Calculated properties

With mBEEF, we obtain for the (10-10) surface of SnTe (P63/mmc) (11.2 Å film) a workfunction of 4.54 eV. As measured, SnTe (cubic, Fm-3m) has a work function of 5.4 eV (298 K).

Calculations on the (101̄0) surface of Ge₂HfNi₃ (P6₃/mmc) (10.5 Å thick) with r2SCAN+rVV10 yield a workfunction of 4.81 eV.

With LDA, we obtain for the (100) surface of Al₂Sc₂Zn (P4/mbm) (13.1 Å thick) a workfunction of 3.61 eV.

With PBEsol+SOC, we obtain for the (101̄0) surface of BFeTa (P6̄2m) (5.1 Å thick) a workfunction of 3.92 eV.

With GGA-PBEsol, we obtain for the (110) surface of Mo₂RhTi₂ (I4/mmm) (4.4 Å thick) a workfunction of 4.36 eV.

With GGA-PBEsol, we obtain for the (001) surface of alpha-CrO₄Sr₂ (12.6 Å thick) a workfunction of 2.54 eV.

With LDA, we obtain for the (10-10) surface of Ti3Ni3Ge2Si (P-62m) (10.7 Å film) a workfunction of 3.74 eV.

Calculations on the (001) surface of CoMn₂ (I4₁/amd) (10.4 Å thick) with GGA-PBEsol (remark: not the ground state; doubtful: the cells may be in different spin or electronic states, so their differences needn't come from the stated change) yield a workfunction of 4.64 eV.

With HSE, we obtain for the (100) surface of Hf₂InRh₂ (P4/mbm) (3.8 Å thick) a workfunction of 4.24 eV.

With HSEsol, we obtain for the (10-10) surface of Ta2Ni3Zn (P63/mmc) (12.6 Å film) a workfunction of 4.43 eV.

Calculations on the (100) surface of FeNiPt₂ (I4̄m2) (7.4 Å thick) with r²SCAN yield a workfunction of 4.86 eV.

Calculations on the (001) surface of ScTi₃ (Cmcm) (9.3 Å thick) with r²SCAN yield a workfunction of 4.07 eV.